Calculated properties

Formula; Symmetry; Case; Theory; Remark; Result
ZnO(0001) (wurtzite, hydroxylated, bridging OH 5.6/nm²); -; reaction O-H* + Hf(NMe2)4 → O-Hf(NMe2)3* + HNMe2 (Hf(NMe2)4 = tetrakis(dimethylamido)hafnium), lateral cell area 1.08 nm², under 10 Pa of gas; transition-state theory on rev-vdW-DF2//r2SCAN+rVV10; "this method missed its lab check on sticking probabilities; crowded by its periodic images; the polar slab has an unscreened field"; "log10 of the reverse rate constant in s⁻¹ (250 °C) 6.2; log10 of the reaction probability per collision (250 °C) 0.0"
gaseous AlCpCl; -; name: chloro(cyclopentadienyl)aluminium; ωB97M-V without VV10//ωB97X-D3(BJ); not checked against measurements; mean static electronic polarizability 14.6 Å³
CH2 adsorbed on hydroxylated anatase TiO2(001), with 4.7 terminal OH per nm²; -; coverage 0.78 per nm², intact; r2SCAN+rVV10; "the real surface's reconstruction is left out; at best metastable, as a reacted form is lower in r2SCAN+rVV10"; "net Bader charge on the adsorbate 0.24 e; vacuum level shift on adsorption -0.27 eV; magnitude of the adsorbate's Hirshfeld spin moment 0.00 μB"
clean W(110); -; "C atom (in C2H4O; bonded to O and C, and to 3 W of the surface) of reacted acetic acid (split into C2H4O (on W) and O (on W)), at a coverage of 0.88/nm²"; r2SCAN ΔSCF on r2SCAN+rVV10 geometries; "not checked against measurements; other products may be lower"; "core-level C 1s binding-energy shift (relative to C bonded to 2 O and C in gaseous AcOH, after adding the adsorbate-free surface's work function) -5.59 eV; initial-state part of the C 1s shift (relative to C bonded to 2 O and C in gaseous AcOH, after adding the adsorbate-free surface's work function) -0.88 eV; final-state (screening) part of the C 1s shift (relative to C bonded to 2 O and C in gaseous AcOH, after adding the adsorbate-free surface's work function) -4.71 eV"
monoclinic IGZO (InGaZnO4); P2/m; platinum substituting for gallium, Ga and Zn ordered in rows, charge +2, spin 1/2, about C1 symmetry, nucleus: O with 1 Pt at 1.85 Å and 2 Zn at 2.10 to 2.13 Å, 1.85 Å from the atom with the most spin; HSE06; -; "isotropic ¹⁷O hyperfine coupling a -16.6 MHz; axial ¹⁷O hyperfine coupling b (A∥ = a + 2b) -33.8 MHz; quadrupole coupling eQVzz/h of ¹⁷O -12.5 MHz; field-gradient asymmetry η 0.73; net spin on the atom (in its Voronoi cell) 0.179 electrons; net s spin on the atom (in its PAW sphere) 0.003 electrons"
the gas-phase dissociative electron attachment e⁻ + SiH2(OSiH3) → SiH(OSiH3)⁻ + H; -; -; B2GP-PLYP-D3(BJ)//ωB97X-D3(BJ); not checked against measurements; thermochemical threshold energy at 0 K 1.81 eV
tetragonal CsCu4Se3; P4/mmm; r2SCAN-optimized geometry; HSE06; -; "product ρλ of resistivity and mean free path (constant mean free path, along a) 23.9 ×10⁻¹⁶ Ω m²; product ρλ of resistivity and mean free path (constant mean free path, along c) 142 ×10⁻¹⁶ Ω m²; product ρλ of resistivity and mean free path (constant mean free path, from the conductivity's mean over directions) 33.1 ×10⁻¹⁶ Ω m²"
Ru(0001) carrying one adatom; -; reaction Ru* + 2 HCl(g) + CO(g) → RuCl2(CO)(g) + H2(g) at the added Ru atom (originally bonded to 3 Ru), 1.57 nm² surface cell; rev-vdW-DF2//r2SCAN+rVV10; "not checked against measurements; another spin state is close in energy; its electronic state is in doubt"; overall reaction energy per atom removed -0.24 eV
CH2NH2* → CH2* + NH2* over the Si-terminated (011) facet of PtSi (b < a < c); -; -; harmonic transition-state theory on optB88-vdW//rev-vdW-DF2; the same calculation in rev-vdW-DF2 missed its lab check on barriers; "log10 of the forward rate constant in s⁻¹ (200 °C) 7.0; log10 of the forward rate constant in s⁻¹ (300 °C) 8.2; log10 of the forward rate constant in s⁻¹ (400 °C) 9.0; log10 of the backward rate constant in s⁻¹ (300 °C, per site at unit coverages) 2.4"
baddeleyite (zirconia); -; manganese substituting for zirconium; HSE06; -; "distance from the Mn atom to its nearest neighbour, O (charge -1) 1.87 Å; displacement of the Mn atom from the lattice site (charge -1) 0.28 Å; distance from the Mn atom to its nearest neighbour, O (charge -2) 2.09 Å; displacement of the Mn atom from the lattice site (charge -2) 0.08 Å"
reaction HF + Si(NH2)3(NHSiF3) → SiF3(NH2) + SiF(NH2)3 in aqueous solution; -; 1 M undissociated species in pure water, implicit solvent only; r2SCAN-D4/SMD//B3LYP-D4; "checked against only a few measurements; the continuum hydrates HF too weakly"; Gibbs energy of reaction at 25 °C -87.7 kJ/mol
hydrogenated amorphous silicon nitride (SiN:H) with 20% H (modelled as Si44N62H26); -; reaction Si-H + H2 → Si-H + H2 of one molecule with one Si-H bond, at one 1.48 Å bond picked for a low transition state, with the attacked Si bonded to 1 H and 3 N, and the leaving H to 1 Si; PBE0-D3(BJ) on r2SCAN+rVV10 geometries; "the same calculation in r2SCAN+rVV10 missed its lab check on reaction energies; the glass is a bond-switching model; an exchange, so it measures only a rearrangement of the glass"; reaction energy (from the free gas and the empty glass, with the by-product removed to the gas, negative if favourable) 0.00 eV